Simulation summary

We ran r2SCAN+rVV10 on a free-standing Hf₀.₅Zr₀.₅O₂ slab (parent phase: polar orthorhombic Pca21, orientation: (110), cation layers: 5) (polar axis c, Hf and Zr in alternate planes, bare) (remark: not checked against measurements) and found that its surface stress along the 5.06 Å cell edge (tensile positive) is -2.03 N/m, its surface stress component perpendicular to the 5.06 Å axis (positive in tension) is 2.38 N/m and its absolute value of the shear surface stress τ_xy with x parallel to the 5.06 Å lattice vector is 0.30 N/m. We ran r2SCAN+rVV10 on a free-standing ZrO₂ slab (parent phase: polar orthorhombic Pca21, orientation: (001), cation layers: 6) (polar axis c, with 3 H2O taken up on each face and 1 × (H⁺ taken off on the positive face and H⁺ added on the negative face) per 27 Å² cell) (remark: not checked against measurements) and found that its surface stress along the 5.06 Å cell edge (tensile positive) is 0.11 N/m, its surface stress component perpendicular to the 5.06 Å axis (positive in tension) is -1.33 N/m and its absolute value of the shear surface stress τ_xy with x parallel to the 5.06 Å lattice vector is 0.50 N/m.